First-principles data

r2SCAN+rVV10 with HSE06 band edges run on monolayer WS2 on Ir(110) (remark: this method failed a lab check: a barrier's change between two contacts, against spectra) finished: Schottky barrier to the conduction band = 0.984 eV, Schottky barrier to the valence band = 1.082 eV
r2SCAN with HSE06 band edges run on WGe2 on 6H-SiC(000-1) (remark: this method failed its lab check) finished: Schottky barrier to the conduction band = 1.41 eV, Schottky barrier to the valence band = 1.50 eV
r2SCAN+rVV10 with HSE06 band edges run on WC-type ZrTe(10-11)/TiO2(101) (I4_1/amd) (remark: this method failed a lab check: a barrier's change between two metals on one substrate) finished: Schottky barrier to the conduction band = 0.02 eV, Schottky barrier to the valence band = 3.57 eV
r2SCAN+rVV10 with HSE06 band edges run on cubic PdCu3(100)/trigonal HfS2(0001) (remark: this method failed a lab check: a barrier's change between two metals on one substrate) finished: Schottky barrier to the conduction band = 0.27 eV, Schottky barrier to the valence band = 1.58 eV